Compound & Symmetry & Case & Theory & Remark & Isotropic ¹⁴N hfcc [MHz] & ¹⁴N dipolar HFCC A$_{dip}$ (A∥ = A$_{iso}$ + 2A_dip) [MHz] \\
\hline
wurtzite AlN & P6$_3$mc & calcium–magnesium defect pair (Ca$_{\mathrm{Al}}$–Mg$_{\mathrm{Al}}$), charge -1, spin 1/2, about Cs symmetry, nucleus: N with 4 Al at 1.86 to 1.91 Å, 2.8 Å from the atom with the most spin, mean of 2 alike & r²SCAN on HSE06 geometries & in a test radical the isotropic part was over 25% off the all-electron value & 4.78 & 3.00 \\